We ran r2SCAN on HSE06 geometries on the Zr(Al)–Hf(Al) pair in wurtzite aluminium nitride (charge -1, spin 1/2, about Cs symmetry, nucleus: Al with 4 N at 1.88 to 1.90 Å, 5.41 Å from the atom with the most spin, mean of 2 alike) (remark: the isotropic part lacks core polarization) and found that its ²⁷Al Fermi contact coupling A_iso is 9.28 MHz and its b(²⁷Al) = (A∥ − A_iso)/2 is 0.55 MHz.